Si$_{0.5}$Ge$_{0.5}$(100)-2×1 capped with one F per dimer atom, etch step F(g) → F (on the site's own Si), with the surface's Ge-Si (the named bond) parted (the first reaction of F• near the Si-Ge back bond of (*Ge)2SiF2; once the site has reacted with 1 F2), Si site with initial d(Si–F) = 1.58, 1.59 Å and d(Si–Ge) = 2.37, 2.37 Å, 1.22 nm² supercell by HSE06-D3(BJ)//r2SCAN+rVV10 (remark: not checked against measurements; a structure isn't fully relaxed; its electronic state is in doubt; one random arrangement of the alloy) => product energy with respect to the separated reactants -3.90 eV
methylated amorphous SiO2 (a model of SiOCH), with 2.8 Si-CH3 and 1.4 OH per nm², reaction [CHO2]* + Ru(EtCp)2 → EtCp* + [CHO2]Ru(EtCp) (Ru(EtCp)2 = bis(ethylcyclopentadienyl)ruthenium) at a full inhibitor layer of HCOOH (bound by HCOOH + OH* → CHO2* + H2O; 1.4 per nm²), less one molecule per cell,, 1.45 nm² cell by optB88-vdW//r2SCAN+rVV10 (remark: not checked against measurements; one patch of a glass that a learned potential made; the slab may have a lower form) => reaction energy to the adsorbed products, relative to the separated reactants 1.38 eV, reaction energy including product desorption, relative to the separated reactants 2.72 eV
amorphous In-Ga oxide (In:Ga = 1:2), In atom (bonded to 6 O; to 5 O without the defect; 2.66 Å from the defect) at interstitial H (charge +1; as a hydroxyl; nearest metals Ga at 2.5 Å, Ga at 2.6 Å, In at 2.7 Å, Ga at 2.7 Å and In at 2.9 Å) by r2SCAN meta-GGA (remark: such values missed their lab check, which had only other elements; a learned potential made the glass; includes a lasting rearrangement of the glass) => indium-115 quadrupolar coupling C_Q 255 MHz, η$_Q$ 0.56
Si(100)-(2×1) with the dangling bond of every dimer atom saturated by one H, N atom (in C9H17HfN2; bonded to 2 C and Hf; one of 2 alike) of the adsorbed product of the step Si-H* + HfCp(NMe2)3 → Si-Hf(C5H5)(NMe2)2* + HNMe2, adsorbed at a surface density of 0.85 × 10¹⁴ per cm² by HSE06 ΔSCF on r2SCAN+rVV10 geometries (remark: its lab check passed, but had no case like this; the product may have lower forms) => N 1s BE (vs. E$_{vac}$ of the adsorbate-free surface, one-point calibration to experiment) 402.77 eV